Computed values

## Ti6CoIr (space group Pm-3)
DFT-PBE results
net magnetization: 0.0 μB/atom

## orthorhombic Be(BF$_{4}$)F (space group Cmc2$_{1}$)
DFT (r2SCAN) results
net magnetization: 0.0 μB/atom